Simulation summary

crystal  symmetry  case  theory  remark  result  observed
orthorhombic Pb3O4  Pbam, orthorhombic  -  r2SCAN  -  static εr 22.9  Pb3O4 (P42/mbc): static permittivity 17.8
hexagonal InMgLi  P63/mmc, hexagonal  wavelength: 800, thickness: 10  PBEsol, for the best-conducting or the mean polarisation  -  ħω_p of the lowest plasmon (most conductive polarisation or polarisation average) 10.95 eV  -
MgSb2O6  P42/mnm  -  HSE06, on the structure from r2SCAN+rVV10, of the electrons alone, at long wavelengths  -  HSE06 refractive index 1.916; HSE06 birefringence 0.084  refractive index 1.885 (bystromite, at 589 nm)
orthorhombic SnSr3Se2S2  Fmm2, orthorhombic  -  r2SCAN  -  effective mass of electrons 0.27 m₀  -
Cr2B3  Cmcm  -  r2SCAN  -  maximum atomic magnetic moment μ_max 1.62 μ_B; volume magnetization μ0M 0.00 T; spin polarization ratio at the Fermi energy (absolute value) 0.0 %  -
rhombohedral Zn4NaN3  R-3m, rhombohedral  carriers: holes, per-atom: 0.1  PBEsol  -  superconducting transition temperature at a doping of 0.1 holes per atom 0.0 K; superconducting transition temperature from anisotropic theory with 0.1 holes per atom 0.0 K; EPC constant λ for p-type doping of 0.1 holes/atom 0.29; electron-phonon-coupling-weighted log-average phonon energy at a hole concentration of 0.1 per atom 17.6 meV  -
LiPd2Cu  R-3m  -  PBEsol  -  volume per atom 13.3 Å3/atom  -
hexagonal ZrP  P63/mmc, hexagonal  -  r2SCAN, for the best-conducting or the mean polarisation  above a zero of ε1 at 1.88 eV that is too damped to count  ħω_p of the lowest plasmon (most conductive polarisation or polarisation average) 18.91 eV  -
rhombohedral ZrYN2  R-3m, rhombohedral  -  r2SCAN, for the best-conducting or the mean polarisation  -  ħω_p of the lowest plasmon (most conductive polarisation or polarisation average) 2.39 eV  -
tetragonal Al2Ga2Ca  I4/mmm, tetragonal  -  PBEsol  -  phonon-limited resistivity along the most conductive direction at 300 K 17.55 micro-ohm cm; resistivity anisotropy ρ_max/ρ_min 2.64; electron-phonon resistivity at 77 K in the Ziman approximation 3.61 micro-ohm cm; temperature coefficient of the phonon-limited resistivity at 300 K 0.36 % per K; τ_Drude(300 K) 9.7 fs; unscreened plasma energy ħω_p calculated with the PBEsol functional 4.77 eV  -
RaMg  Pm-3m  -  PBEsol  -  calculated band gap Eg 0.00 eV  -
monoclinic K2TeO3  P21/c, monoclinic  -  r2SCAN+rVV10  -  theoretical density 3.74 g cm⁻³; cohesive energy Ec 3.83 eV per atom  -
orthorhombic InAuCs2P2  Ibam, orthorhombic  temperature: 300  Boltzmann equation in PET-MAD, on a structure that the potential relaxed and DFT didn't  -  relative coherence contribution to the lattice thermal conductivity at 300 K (BTE, machine-learned potential) 10 %; relative contribution of four-phonon processes to the scattering of heat-carrying modes at 300 K, from the Boltzmann transport equation with a machine-learned potential 14 %; MLIP-BTE mean free path Λ50 at 50% thermal conductivity accumulation at 300 K 14.9 nm  -
monoclinic AlAgP2S6  C2, monoclinic  -  r2SCAN  -  effective mass of electrons 0.46 m₀  -
hexagonal Ga2La2I  P63/mmc, hexagonal  -  PBEsol with the coupling to phonons  -  linear specific heat coefficient 5.89 mJ/(mol K²)  -
trigonal Zr3C2  P-3m1, trigonal  -  r2SCAN  -  volume per atom 15.7 Å3/atom  -
orthorhombic Zn2SbBF4  P212121, orthorhombic  -  HSE06  -  calculated band gap Eg 3.43 eV  -
rhombohedral CdNaBr3  R3c, rhombohedral  -  HSE06  -  calculated direct band gap 3.39 eV  -
tetragonal AgLi5Si2  P-4m2, tetragonal  -  isotropic Eliashberg theory in r2SCAN  -  isotropic Migdal–Eliashberg critical temperature 0.5 K  -
rhombohedral Ag3AsBr6  R-3, rhombohedral  -  r2SCAN  -  magnetic moment per atom 0.00 μB per atom  -
cubic NiAsP  P213, cubic  -  r2SCAN  -  calculated band gap Eg 0.00 eV  -
CsCl-type IrY  -  -  r2SCAN  the magnetic order is undecided  magnetic moment per atom 0.00 μB per atom  -
orthorhombic Ti2BiRbO6  Amm2, orthorhombic  -  r2SCAN  -  theoretical density 5.90 g cm⁻³; decomposition energy (negative if stable) -7 meV atom⁻¹; cohesive energy Ec 5.60 eV per atom  -
Cu5Te3Se2  Pmmn  -  r2SCAN+rVV10, from the optical spectrum  -  intraband plasma energy ħω_p 3.30 eV  -